gas-phase addition pathway from WOF$_4$ + HCl to W(OH)ClF$_4$
functional: ωB97X-D3(BJ)
Hirshfeld charge on the W in the product: 0.89 e

gas-phase addition pathway from WOCl$_4$ + SiH$_2$Cl$_2$ to W(SiH$_2$ClO)Cl$_5$
functional: ωB97X-D3(BJ)
Hirshfeld charge on the W in the product: 0.64 e
Hirshfeld charge on the Si in the product: 0.42 e